Computed values

Crystal, Case, Method, Remark, Result
elementary step Al(CH3)3Br* + * → Al(CH3)2Br* + CH3* on Al-terminated Al3Ti(110), -, RPBE//rev-vdW-DF2, "only an estimate, as no saddle converged; further bonds break past the saddle", activation energy from the adsorbed reactant 0.26 eV
two-atom system of uncharged C and Tc in free space, "energies in the center-of-mass system, classical scattering by the repulsive branch of the lowest state identified", scalar-relativistic CCSD(T), not checked against measurements, diffusion cross section at 100 eV 2.36 Å²; diffusion cross section at 300 eV 1.44 Å²; diffusion cross section at 1000 eV 0.682 Å²; diffusion cross section at 3000 eV 0.300 Å²
Ni-terminated δ-Ni2Si(100) (axes b < a < c) with adsorbed cyclo[C(CH2CH3)(SiCl2)CHCHCHCH], -, rev-vdW-DF2, -, shortest Si–Ni bond length between adsorbate and surface 2.25 Å; nearest-neighbor distance from adsorbate Si to surface Si 2.91 Å; shortest Cl–Ni bond length between adsorbate and surface 2.29 Å; shortest C–Ni bond length between adsorbate and surface 2.05 Å; maximum C–C bond distance in the adsorbate 1.57 Å; intra-adsorbate C–Si bond length 1.93 Å
reaction 2 Al(CH3CH(CH2)CH3)3(g) + 1/2 [RhCl(CO)2]2(g) → RhAl(s) + Al(CH3CH(CH2)CH3)2Cl(g) + 4 CH3C(CH2)CH3(g) + 2 CO(g) + 2 H2(g), -, CCSD(T) with measured sublimation enthalpies and rev-vdW-DF2's formation energy of the solid, -, ΔH_298K for the reaction 0.04 eV